Simulation summary

| formula | symmetry | method | K_0 [GPa] |
|---|---|---|---|
| OsPtW6 | Pm-3 | r2SCAN | 327 |
| Cu2MoO4 | I-42d | r2SCAN+U | 84 |
| CaPb5 | Cmmm | r2SCAN | 42 |
| NPW2 | P-6m2 | r2SCAN | 313 |
| Mg13O14 | R-3 | r2SCAN | 160 |
| AlF5HK2O | P2 | r2SCAN | 27 |
| AgIn2La3Se8 | Cmc21 | r2SCAN | 61 |
| Mg2Rh3Si | R-3m | r2SCAN | 158 |
| InIr2Pt4Sn | P4/mmm | PBEsol | 248 |
| CuIn7Na6Se14 | R3 | r2SCAN | 35 |
| AgAs4Ir3Rh2Te8 | P-3 | r2SCAN+rVV10 | 118 |
| GeNi3Te2 | P63/mmc | r2SCAN+rVV10 | 58 |